Computed values

compound	symmetry	system	theory	remark	E_f [eV]
FrRb3Se2	P-4m2, tetragonal	neutral V_Rb (site 1 of 3), 24 atoms per supercell, pure elements as reference	MS-B86bl	doubtful: it includes the strain energy of another functional's geometry	2.2